DFT results

tetragonal FeRuPt (space group No. 107); PBEsol (remark: not the ground state); N(E) within ~0.4 eV of EF 1.099 states/eV per atom; spin polarization ratio near the Fermi energy 3.10 %; largest local spin magnetic moment μ_spin 1.873 μB; magnetocrystalline anisotropy energy (MAE, easy axis positive) -0.017 meV per atom; E_MCA/V (easy axis positive) -0.203 MJ/m³; orbital moment of the most magnetic element 0.046 μB
rhombohedral Li2Lu2Pd2SiGe (space group No. 160), 1:1 superlattice; HSE06; hole eff. mass (directional harmonic avg.) 0.191 m_0